Simulation summary

GGA-PBEsol gives a Ga-for-Si substitution (Ga_Si) in cerium palladium silicide (CePd2Si2) (space group I4/mmm) (-1.6% biaxial strain in the (001) plane, 1/10 doping) a substitution energy of 0.7 eV.
GGA-PBE gives an Al-for-Si substitution (Al_Si) in Si3Ge5 (space group P-43m) (site fraction 1/12) a substitution energy of 0.2 eV.
r²SCAN gives a W-for-Zr substitution (W_Zr) (site 3 of 3) in zirconium aluminum carbide (Zr5Al2C3) (space group C2/m) (site fraction 1/15) a substitution energy of 1.1 eV.
LDA predicts that a P-for-C substitution (P_C) (next to 2 Hf and 4 Ta) in hafnium tantalum carbide (HfTaC2) (space group P4/mmm) (site fraction 1/16) has a substitution energy of 1.3 eV.
GGA-PBEsol gives a Bi-for-Si substitution (Bi_Si) in willemite-II Si3N4 (space group I-43d) (site fraction 1/12) a substitution energy of 6.9 eV.
GGA-PBEsol gives an As-for-Si substitution (As_Si) (site 1 of 2) in 6R-CaSi2 (space group R-3m) (site fraction 1/16) (remark: doubtful) a substitution energy of 0.2 eV.
MACE-MPA-0 (machine-learned potential) gives a Zn-for-Ga substitution (Zn_Ga) in scandium copper gallium oxide (ScCu2GaO4) (space group P-3m1) (site fraction 1/4) a substitution energy of 1.4 eV.
GGA-PBEsol gives a Zn-for-Ge substitution (Zn_Ge) (site 3 of 3) in Pd4GeSi (space group P-6) (site fraction 1/6) (remark: doubtful: it includes the strain energy of another functional's geometry) a substitution energy of 0.3 eV.